First-principles data

compound  symmetry  theory  SOC-induced valence-band spin splitting [meV]  k-linear spin-splitting coefficient of the valence band [eV Å]  magnitude of the conduction-band spin splitting [meV]  conduction-band spin-splitting constant α [eV Å]
foordite (tin niobate)  -  r2SCAN+SOC  0.00  0.00  0.00  0.00
LiAuI6  P-1  r2SCAN+SOC  0.00  0.00  0.00  0.00
AlSiP₃  Pnma, no. 62  r2SCAN+SOC  0.00  0.00  0.00  0.00
magnesium chloride diammoniate  Imma, no. 74  r2SCAN+SOC  0.00  0.00  0.00  0.00